First-principles data

## amorphous In-Zn-O with In:Zn = 1:2, Zn atom (neighbours O at 1.89, 1.92, 1.99 and 2.03 Å; nearest metal Zn at 2.68 Å; 2.38 Å from the defect) at interstitial H (charge +1; as a hydroxyl; nearest metals Zn at 2.4 Å, Zn at 2.4 Å, Zn at 2.5 Å, Zn at 2.6 Å and In at 2.6 Å)
HSE06 ΔSCF on r2SCAN geometries results
remark: not checked against measurements; a learned potential made the glass; without the cell's charged background, about 0.2 eV higher per unit of positive charge
Zn 2p core-level binding energy shift relative to the Zn average in the defect-free film: 0.48 eV

## InGaZnO₄ (amorphous, low density, 5.53 g/cm³), Zn atom (with a share of the trapped electrons; neighbours O at 1.98 and 1.98 Å; H at 1.94 Å; nearest metal Ga at 2.49 Å; 1.23 Å from the defect) at an O vacancy holding one H (charge -1; as H on metal; the missing O was bonded to 1 Ga and 2 Zn; nearest metals Zn at 1.2 Å, Zn at 1.8 Å, Ga at 1.9 Å, Zn at 3.3 Å and Ga at 3.8 Å)
HSE06 ΔSCF on r2SCAN geometries results
remark: not checked against measurements; a learned potential made the glass; it may ionize in a larger cell; metals trap two of the electrons, and in HSE06 such forms are almost never as stable as charge +1; without the cell's charged background, about 0.2 eV higher per unit of positive charge
Zn 2p core-level binding energy shift relative to the Zn average in the defect-free film: -0.34 eV

## zincblende ZnSe (#216), vacant Se site, charge +2, atom: Zn with 3 Se at 2.37 Å, 3.1 Å from the defect
HSE06 ΔSCF on r2SCAN geometries results
remark: such values missed their lab check, which had only other elements
Zn 2p binding energy shift with respect to the pristine bulk: 1.24 eV

## amorphous InGaZnO₄ with an amorphous SiO₂ overlayer, Zn atom (bonded to 4 O at 1.93 to 2.18 Å; 5.1 Å from the defect's centre; 2.1 Å into the amorphous SiO2 from the interface) at an O vacancy with added H (charge +3; 3.0 Å into the amorphous InGaZnO4 from the interface) in a stack
r2SCAN ΔSCF on HSE06 geometries results
remark: atoms' shifts narrowly missed their lab check; one small model of the interface; includes a wider rearrangement of the stack; an unsure alignment; atoms move off their sites; the passivant doesn't stay bonded at the defect; a final state kept from drawing electrons into an empty level
Zn 2p core-level shift (CLS) referenced to the same atom in the defect-free cell: 2.70 eV

## amorphous indium gallium zinc oxide with an atomic ratio of In:Ga:Zn = 2:1:3, Zn atom (neighbours O at 2.01, 2.01, 2.04, 2.11 and 2.16 Å; nearest metal Zn at 2.92 Å; 2.62 Å from the defect) at interstitial H (charge +1; as a hydroxyl; nearest metals Zn at 2.3 Å, Zn at 2.5 Å, Zn at 2.5 Å, Zn at 2.6 Å and Ga at 2.8 Å)
LAK ΔSCF on r2SCAN geometries results
remark: not checked against measurements; a learned potential made the glass; without the cell's charged background, about 0.2 eV higher per unit of positive charge
Zn 2p core-level binding energy shift relative to the Zn average in the defect-free film: -0.01 eV